First-principles data

Calculations on SiH3N(CH3)2 adsorbed on Si-terminated hexagonal MoSi2(10-11) with r2SCAN+rVV10//rev-vdW-DF2 (remark: the same calculation in rev-vdW-DF2 missed its lab check on binding energies) yield a harmonic free energy of adsorption at 10 Pa (200 °C) of 0.60 eV, a harmonic free energy of adsorption at 10 Pa (300 °C) of 0.86 eV and a harmonic free energy of adsorption at 10 Pa (400 °C) of 1.12 eV. With optB88-vdW//rev-vdW-DF2, we obtain for the cyclo-CH(SiI3)CHCHCHCH adsorption structure on CoSi(100) with Co/Si surface termination (remark: the same calculation in rev-vdW-DF2 missed its lab check on binding energies) a harmonic free energy of adsorption at 10 Pa (200 °C) of -0.75 eV, a harmonic free energy of adsorption at 10 Pa (300 °C) of -0.43 eV and a harmonic free energy of adsorption at 10 Pa (400 °C) of -0.12 eV. With rev-vdW-DF2, we obtain for the NHNH/Mo(321) adsorption system (remark: this method missed its lab check on binding energies) a harmonic free energy of adsorption at 10 Pa (200 °C) of -2.29 eV, a harmonic free energy of adsorption at 10 Pa (300 °C) of -2.03 eV and a harmonic free energy of adsorption at 10 Pa (400 °C) of -1.77 eV. With rev-vdW-DF2, we obtain for cyclo[CH2CH2CH2CH2CH2] adsorbed on Ru(0001) (remark: this method missed its lab check on binding energies) a harmonic free energy of adsorption at 10 Pa (200 °C) of 0.52 eV, a harmonic free energy of adsorption at 10 Pa (300 °C) of 0.76 eV and a harmonic free energy of adsorption at 10 Pa (400 °C) of 1.00 eV. Calculations on C2H6 adsorbed on C49 TiSi2(021) with Si termination (a < c < b setting) with optB88-vdW//rev-vdW-DF2 (remark: the same calculation in rev-vdW-DF2 missed its lab check on binding energies) yield a harmonic free energy of adsorption at 10 Pa (200 °C) of 0.67 eV, a harmonic free energy of adsorption at 10 Pa (300 °C) of 0.85 eV and a harmonic free energy of adsorption at 10 Pa (400 °C) of 1.03 eV. Calculations on cyclo[CH(SiCl3)CHCHCHCH] adsorbed on Ni/Si-terminated NiSi(010) (axes b < a < c) with rev-vdW-DF2 (remark: this method missed its lab check on binding energies) yield a harmonic free energy of adsorption at 10 Pa (200 °C) of -0.77 eV, a harmonic free energy of adsorption at 10 Pa (300 °C) of -0.45 eV and a harmonic free energy of adsorption at 10 Pa (400 °C) of -0.14 eV. With RPBE//rev-vdW-DF2, we obtain for the HF/Rh(211) adsorption system (remark: the same calculation in rev-vdW-DF2 missed its lab check on binding energies) a harmonic free energy of adsorption at 10 Pa (200 °C) of 0.86 eV, a harmonic free energy of adsorption at 10 Pa (300 °C) of 1.05 eV and a harmonic free energy of adsorption at 10 Pa (400 °C) of 1.24 eV. Calculations on SiI3OCH3 adsorbed on Si-terminated NbSi2(10-12) with r2SCAN+rVV10//rev-vdW-DF2 (remark: the same calculation in rev-vdW-DF2 missed its lab check on binding energies) yield a harmonic free energy of adsorption at 10 Pa (200 °C) of 0.62 eV, a harmonic free energy of adsorption at 10 Pa (300 °C) of 0.90 eV and a harmonic free energy of adsorption at 10 Pa (400 °C) of 1.18 eV. With rev-vdW-DF2, we obtain for PH3 adsorbed on Si-terminated NiSi2(111) (remark: this method missed its lab check on binding energies) a harmonic free energy of adsorption at 10 Pa (200 °C) of 0.74 eV, a harmonic free energy of adsorption at 10 Pa (300 °C) of 0.96 eV and a harmonic free energy of adsorption at 10 Pa (400 °C) of 1.17 eV. With rev-vdW-DF2, we obtain for O2 adsorbed on Co/Si-terminated CoSi2(110) (remark: this method missed its lab check on binding energies) a harmonic free energy of adsorption at 10 Pa (200 °C) of -1.88 eV, a harmonic free energy of adsorption at 10 Pa (300 °C) of -1.64 eV and a harmonic free energy of adsorption at 10 Pa (400 °C) of -1.40 eV. With r2SCAN+rVV10//rev-vdW-DF2, we obtain for surface-bound Al(CH3CH(CH2)CH3)2I on Al3Ti(110) with aluminum termination (remark: the same calculation in rev-vdW-DF2 missed its lab check on binding energies; some starts fell apart, so it may be short-lived) a harmonic free energy of adsorption at 10 Pa (200 °C) of -0.10 eV, a harmonic free energy of adsorption at 10 Pa (300 °C) of 0.20 eV and a harmonic free energy of adsorption at 10 Pa (400 °C) of 0.50 eV. Calculations on CH3F adsorbed on Ir(111) with rev-vdW-DF2 (remark: this method missed its lab check on binding energies) yield a harmonic free energy of adsorption at 10 Pa (200 °C) of 0.77 eV, a harmonic free energy of adsorption at 10 Pa (300 °C) of 0.96 eV and a harmonic free energy of adsorption at 10 Pa (400 °C) of 1.15 eV. With RPBE//rev-vdW-DF2, we obtain for Rh(CH2CHCH2)(CO)2 adsorbed on the Al/Rh termination of RhAl(110) (remark: the same calculation in rev-vdW-DF2 missed its lab check on binding energies) a harmonic free energy of adsorption at 10 Pa (200 °C) of 0.00 eV, a harmonic free energy of adsorption at 10 Pa (300 °C) of 0.29 eV and a harmonic free energy of adsorption at 10 Pa (400 °C) of 0.59 eV. Calculations on TaCl3 adsorbed on Si-terminated TaSi2(10-12) with RPBE//rev-vdW-DF2 (remark: the same calculation in rev-vdW-DF2 missed its lab check on binding energies; the surface itself rearranges; may be bound too weakly, as this method favours another spin) yield a harmonic free energy of adsorption at 10 Pa (200 °C) of -1.57 eV, a harmonic free energy of adsorption at 10 Pa (300 °C) of -1.29 eV and a harmonic free energy of adsorption at 10 Pa (400 °C) of -1.01 eV. With optB88-vdW//rev-vdW-DF2, we obtain for CO on Si-terminated RhSi(011) in the MnP structure, indexed with b < a < c (remark: the same calculation in rev-vdW-DF2 missed its lab check on binding energies) a harmonic free energy of adsorption at 10 Pa (200 °C) of -0.06 eV, a harmonic free energy of adsorption at 10 Pa (300 °C) of 0.18 eV and a harmonic free energy of adsorption at 10 Pa (400 °C) of 0.41 eV. Calculations on C2H2 adsorbed on the Al/Ni termination of NiAl(110) with optB88-vdW//rev-vdW-DF2 (remark: the same calculation in rev-vdW-DF2 missed its lab check on binding energies) yield a harmonic free energy of adsorption at 10 Pa (200 °C) of -0.80 eV, a harmonic free energy of adsorption at 10 Pa (300 °C) of -0.54 eV and a harmonic free energy of adsorption at 10 Pa (400 °C) of -0.28 eV.